Simulation summary

Formula; Symmetry; Case; Functional; Remark; Result
S at the coincidence-site interface formed by Ir(111) and wurtzite-type AlN(0001̄) with N termination; -; 0.77 nm² of interface per solute atom, surface cell ratio 4:3, relative rotation 30°, residual AlN strain 1% / 1%; RPBE; "the same calculation in r2SCAN missed its lab check; an idealized interface, with no sites tried inside the AlN; the fracture surfaces are metastable"; Rice-Wang change in work of separation per solute atom, solute on the Ir fracture surface (negative if embrittling) -3.32 eV
tantalum disilicide (TaSi₂); P6₂22; V_Si–C complex, 5 Si and 5 Ta around C, counting Si vacancy formation relative to pure Si, C chemical potential set by diamond; PBEsol on rescaled r²SCAN geometries; not checked against measurements; solution energy without ZPE correction 3.52 eV
α-cristobalite SiO₂(101) surface with 4.9 single silanol groups per nm²; -; "band of the Si-O stretch of O bonded to La and Si (the lower in wavenumber of 2 such; one mode per cell) at the reacting site before the step La-O-H* + HfCl4 → La-O-HfCl3* + HCl (earlier: LaCp3 binds at O-H and loses Cp as CpH, then H2O replaces the grafted group's Cp with OH, releasing CpH (twice)), 1.6 nm² per periodic cell"; rev-vdW-DF2; other bonds also changed, which the equation doesn't show; average bond length for the stretching mode 1.590 Å
amorphous indium-gallium oxide (3:1 In:Ga); -; "O atom (bonded to 4 In; 3.53 Å from the defect) at interstitial H (charge +1; as a hydroxyl; nearest metals In at 2.7 Å, In at 2.7 Å, In at 2.8 Å, In at 2.9 Å and In at 3.0 Å)"; r2SCAN meta-GGA; "such values missed their lab check; a learned potential made the glass; includes a lasting rearrangement of the glass"; "¹⁷O quadrupolar coupling constant C_Q -1.27 MHz; quadrupolar asymmetry parameter η_Q 0.32"
amorphous In-Zn oxide (In:Zn = 1:2); -; "Zn atom (bonded to 4 O; 3.41 Å from the defect) at interstitial H (charge -1; as H on metal; nearest metals Zn at 1.9 Å, In at 1.9 Å, Zn at 1.9 Å, Zn at 3.2 Å and Zn at 3.2 Å)"; r2SCAN meta-GGA; "not checked against measurements; a learned potential made the glass; usually not the lowest form at this charge; includes a lasting rearrangement of the glass; without the cell's charged background, about 0.2 eV higher per unit of positive charge; with the core hole its sign may differ"; "initial-state Zn 1s core-level binding energy shift relative to the Zn average in the defect-free film -0.29 eV; ΔE_B(Zn 1s, initial state) with respect to the same site in the defect-free cell -0.17 eV"
zircon (ZrSiO₄); -; Au incorporated on the Zr sublattice; HSE06 hybrid DFT; -; "nearest-neighbour Au–O distance, charge state -3 2.30 Å; off-center distance of the Au dopant, charge state -3 0.00 Å"
the gas-phase ligand exchange Hf(CH3)I3 + Al(CH3)3 → Hf(CH3)2I2 + Al(CH3)2I; -; -; collision-limit rate theory on r²SCAN-D4//ωB97X-D3(BJ); "not checked against measurements; no saddle was found, and the real rate may be far lower"; "log10 rate constant (upper bound, cm3 molecule-1 s-1, 100 °C, high-P limit) -11.4; log10 rate constant (upper bound, cm3 molecule-1 s-1, 200 °C, high-P limit) -10.7; log10 rate constant (upper bound, cm3 molecule-1 s-1, 300 °C, high-P limit) -10.3; log10 rate constant (upper bound, cm3 molecule-1 s-1, 400 °C, high-P limit) -10.0"
alpha-alumina; R3̄c; Se incorporated on the O sublattice, q = +4, Se relaxed into a vacancy–Se_i-like complex, phonon–electron scattering omitted, n_def = 1 × 10^20 cm^-3; HSE06 (partly with r²SCAN force constants) + T-matrix and Boltzmann transport; "the same calculation in r2SCAN missed its lab check on dopants that give free carriers; the defect's scattering is probably a little low"; "average phonon-defect scattering rate at 2 THz due to force-constant changes only 3.2 ns⁻¹; average phonon-defect scattering rate at 3 THz due to force-constant changes only 18 ns⁻¹; average phonon-defect scattering rate at 4 THz due to force-constant changes only 75 ns⁻¹; average phonon-defect scattering rate at 6 THz due to force-constant changes only 390 ns⁻¹; average phonon-defect scattering rate at 8 THz due to force-constant changes only 370 ns⁻¹; average phonon-defect scattering rate at 12 THz due to force-constant changes only 310 ns⁻¹"
hafnium nitride (HfN); Fm3̄m; freestanding [110]-oriented nanowire, 0.6 nm in diameter,, 8-atom Hf₄N₄ repeat unit; r2SCAN meta-GGA; "this method missed its lab check on elements' work functions; magnetic here, unlike the bulk, perhaps spuriously"; Φ 3.37 eV
an O vacancy with added H near the interface of orthorhombic Hf0.5Zr0.5O2(100) on amorphous SiO2; -; 5.9 Å into the orthorhombic Hf0.5Zr0.5O2 from interface 1; HISS; "one site in one model; a metastable level in HSE06; the same calculation in HSE06 missed its lab check"; "ε(+1/0) above the valence band of orthorhombic-phase Hf₀.₅Zr₀.₅O₂ 5.63 eV; ε(0/-1) above the valence band of orthorhombic-phase Hf₀.₅Zr₀.₅O₂ 5.59 eV"
Cu substituting for Sc at the coincidence interface of Al₃Sc(111) with Si-terminated 3C-SiC(111); -; 1.16 nm² of interface per solute atom, surface cell ratio 4:13, relative rotation 13.9°, residual SiC strain 4.1% / 4.1%; DFT (PBEsol); "the same calculation in r2SCAN missed its lab check; an idealized interface, with no sites tried inside the SiC; the conductor would break within itself first; includes a transfer of charge that parted faces wouldn't have"; free-surface minus interface segregation energy per solute atom (Rice-Wang, negative = embrittling), with the solute on the SiC fracture surface 1.66 eV
tantalum trialuminide (TaAl₃); I4/mmm; D0₂₂ lattice compressed along [110] under uniaxial stress, transverse and shear stresses relaxed; r2SCAN meta-GGA; -; "true compressive stress at 0.8% compression 2.65 GPa; true compressive stress at 2% compression 7.01 GPa; true compressive stress at 4% compression 15.3 GPa; true compressive stress at 6% compression 25.2 GPa; true compressive stress at 8% compression 36.7 GPa; true compressive stress at 10% compression 50.2 GPa"